| crystal | symmetry | case | method | result |
|---|---|---|---|---|
| Mg2C3 | Pnnm | +4.5% shear strain between [001] and [010] | r2SCAN meta-GGA | ⟨d_NN⟩ 1.671 Å; minimum first-shell coordination distance d_min of C 1.323 Å; maximum first-shell bond length around carbon 1.323 Å |
| Pt3Zn2Sb | P-3m1 | on the lattice of Rh3Zn2Sb | r2SCAN meta-GGA | ⟨d_NN⟩ 2.571 Å; mean first-shell distance at the Pt site 2.812 Å |